DFT results

r²SCAN gives GaInAlBAs4 (Pm, No. 6) a theoretical bandgap energy of 0.56 eV. r²SCAN+rVV10 gives AuSr2O4 (I4/mmm, No. 139) an atomic volume of 14.6 Å³/atom. PET-OMat-S (machine-learned potential) gives AuAg4Sn (C2/m) an atomic volume of 18.8 Å³/atom. r²SCAN predicts that Hf5Pt3 (P-4m2) has an enthalpy of formation of -0.77 eV/atom. SevenNet-l3i5 (machine-learned potential) gives VTiCN (R-3m) an enthalpy of formation of -1.04 eV/atom. GGA-PBEsol gives Zn3PbS3Te (P3m1, No. 156) (lattice parameters set to HgZn3S3Te values) a min. optical phonon freq. at Γ (imag. as negative) of -30.84 1/cm. Stillinger-Weber (force field) gives Cd2Hg2SeTe3 (P3m1) a Voigt–Reuss–Hill shear modulus of 18.05 GPa, a Hill Young's modulus EH of 47.69 GPa, a c11 of 70.42 GPa, a c12 of 33.69 GPa, a c13 of 29.85 GPa and a c33 of 72.48 GPa. TASK predicts that Pb5SSe2Te2 (R-3m, No. 166) has a theoretical bandgap energy of 1.34 eV. r²SCAN gives OsCaO4 (I4_1/a, No. 88) (remark: without LO-TO splitting) a highest Γ-point phonon frequency of 866 1/cm. GGA-PBEsol predicts that Ti2Rh2AsP (P-4m2) (on the lattice of Zr2Rh2AsP) (remark: without LO-TO splitting) has a highest Γ-point phonon frequency of 264 1/cm. MS0 gives GaAsTe2 (R-3m) an atomic volume of 25.3 Å³/atom. r²SCAN predicts that CuFeN (P4/nmm, No. 129) (at p = 8 GPa) has a D(E) averaged from about 0.2 eV below to about 0.2 eV above EF of 0.489 states/eV per atom, an electron spin polarization in an energy window around EF of -11.00 % and a highest spin moment of any atom of 3.062 μ_B. DD-r²SCANH predicts that Zn2CdMg2Se5 (R3m, No. 160) ((0001) biaxial strain, ε = +0.5%) has a theoretical lowest direct band-gap energy E_dir of 2.758 eV. r²SCAN predicts that B2 ZnMn (Pm-3m) has a net magnetization of 1.87 μ_B/atom. BEEF-vdW predicts that GaB2P2Sb (P3m1, No. 156) has an atomic volume of 17.1 Å³/atom. MACE-MPA-0 (machine-learned potential) predicts that Y6Sb3Te2Se (C2/m) has a polycrystalline shear wave velocity of 2.368 km/s and a Debye temperature from elastic constants of 255.9 K.